First-principles data

orthorhombic MgB12H10 [Imma] / r2SCAN / atomic volume: 12.6 A^3/atom
CaHfO [P-3m1] / r2SCAN / mass per unit volume: 7.74 g/cm^3 / energy relative to competing phases: 45 meV atom⁻¹
rhombohedral iron gallium carbide Fe3GaC [R-3m] / r2SCAN / shear modulus of elasticity: 79 GPa / Young's modulus E: 203 GPa
tetragonal iron oxide Fe5O8 [P43212] / r²SCAN+U / atomic volume: 11.2 A^3/atom
monoclinic cobalt manganese sulfide CoMn2S3 [Cm] / r²SCAN+rVV10 / theoretical energy band gap: 0.86 eV
trigonal titanium molybdenum manganese germanide TiMo3Mn6Ge2 [P3m1] / r2SCAN / mass per unit volume: 8.27 g/cm^3 / energy relative to competing phases: 120 meV atom⁻¹ / crystal binding energy relative to isolated atoms: 4.14 eV/atom / density of states at the Fermi energy: 0.95 per eV per atom
monoclinic bismuth vanadium oxide BiVO3 [P21/c] / r²SCAN+U / energy relative to competing phases: 57 meV atom⁻¹
tetragonal niobium chromium carbide Nb2Cr4C3 [P4/nmm] / r2SCAN (remark: the magnetic order is undecided) / magnetic moment per atom: 0.00 μ_B/atom
GeTcO4 [P21/c] / r2SCAN / mass per unit volume: 6.42 g/cm^3 / energy relative to competing phases: 12 meV atom⁻¹ / crystal binding energy relative to isolated atoms: 5.31 eV/atom
Zr2O3(CO3) [P21/c] / r²SCAN+rVV10 / enthalpy of formation: -2.85 eV/atom
monoclinic aluminum iridium oxide Al2IrO5 [P21/c] / r2SCAN / mass per unit volume: 7.31 g/cm^3 / energy relative to competing phases: 26 meV atom⁻¹ / crystal binding energy relative to isolated atoms: 5.96 eV/atom / density of states at the Fermi energy: 0.20 per eV per atom
orthorhombic yttrium germanide Y2Ge [Pnma] / r2SCAN / atomic volume: 26.0 A^3/atom
triclinic GeSi2H [P-1] / r2SCAN / atomic volume: 18.2 A^3/atom
orthorhombic intermetallic NaPdZn [Imma] / r2SCAN / mass per unit volume: 6.21 g/cm^3 / energy relative to competing phases: 60 meV atom⁻¹ / crystal binding energy relative to isolated atoms: 2.55 eV/atom / density of states at the Fermi energy: 0.27 per eV per atom
TaSiN3 [Pca21] / r2SCAN / mass per unit volume: 7.96 g/cm^3 / energy relative to competing phases: 193 meV atom⁻¹ / crystal binding energy relative to isolated atoms: 6.48 eV/atom
orthorhombic CuFeTaO4F2 [Pna21] / r²SCAN+U / largest altermagnetic splitting between spin-up and spin-down bands: 0.11 eV / mean altermagnetic spin-splitting energy ⟨ΔE⟩: 0.016 eV / E(lowest non-altermagnetic order) − E(lowest altermagnetic order): 4.5 meV per magnetic atom